Q: What does DFT (PBEsol) give for a (010) film of Mn2GeO4 (about 14 Å thick, with Co for the outermost Mn)?
A: The density of states within about 0.2 eV of the Fermi energy is 0.382 states/eV per atom, the spin polarization around the Fermi energy is 0.36 % and the maximum local spin moment is 4.152 μB.

Task: estimate the sX-LDA result for CdO₃Sr₂ in Immm, orthorhombic.
Answer: calculated direct gap Eg,dir 3.335 eV